## In2PAs(100) slab in Pmn21, 4.3 Å thick
PBEsol results
remark: doubtful: it includes the strain energy of another functional's geometry
E_surf: 0.49 J/m²

## MgCu2 in R-3m, (111) biaxial strain, ε_∥ = -1.5%
PBE results
density of states within about 0.4 eV of the Fermi energy: 0.392 states/eV per atom

## WMoGeSi3 in Amm2, V(W)^0, 36-atom simulation cell, with respect to the elemental phases
r2SCAN results
ΔE_f: 3.20 eV

## VTaSe4 in P-6m2, Sb(Se) (next to 3 V), biaxial ε_∥ = -0.8% on (0001), 6.25% Sb
PBE+D3(BJ) results
lattice constant a: 3.348 angstrom
c: 12.07 angstrom
average distance from the impurity site to the 3 nearest atoms: 2.706 angstrom
change in cell volume per atom: -0.578 %

## TiSiC2 in P3m1, In substituting for Ti (site 2 of 3), 1 in 9
PBEsol results
lattice constant a: 3.176 angstrom
c: 16.09 angstrom
average distance from the impurity site to the 4 nearest atoms: 2.189 angstrom
change in cell volume per atom: 1.345 %

## GaAl2As3(010) slab in Imm2, 6.1 Å thick
HSE06@PBE results
electron affinity χ: 4.60 eV

## GeSSe in P3m1, sheet, 1 layer
PBEsol0 results
remark: doubtful
ionization potential (IP): 6.81 eV

## MnBiFeRuO6 in R3
PBEsol results
remark: not the ground state
calculated energy band gap: 0.00 eV

## B1 ScAs, As(i)^0, 32 atoms/cell
PBEsol results
density of states within about 0.4 eV of the Fermi energy: 0.297 states/eV per atom

## Ti2ZnSn in Pmmm, V(Sn)^0, 32 atoms/cell
PW91 results
density of states within about 0.4 eV of the Fermi energy: 0.868 states/eV per atom

## NiFe in P4mm
RPBE results
total magnetic moment per atom: 1.63 μB per atom
observed: Fe0.5Ni0.5 (alloy, Fm-3m): saturation moment per atom = 1.56 μB (single crystal, 300 K, disordered, volume magnetization)

## SiGe in Ama2, (100) surface, 9.8 Å film, hydrogen-capped
r2SCAN results
electron affinity χ: 3.42 eV

## BaSe2 in C2/c
r2SCAN results
closest atom–atom distance: 2.420 angstrom

## MoSi4C5 in P3m1, B substituting for Si (site 4 of 4), 1 in 16
r2SCAN results
energy of substitution: 1.45 eV

## BaTlSiH(11-20) slab in P3m1, 11.3 Å thick
HSE06@PBE results
ionization potential (IP): 3.96 eV

## PdSeS(010) slab in P21/c, 5.7 Å thick
PBEsol results
nearest-neighbor distance averaged over all atoms: 2.262 angstrom
extent of the slab's atomic coordinates along the surface normal: 4.838 angstrom
closest atom–atom distance: 2.122 angstrom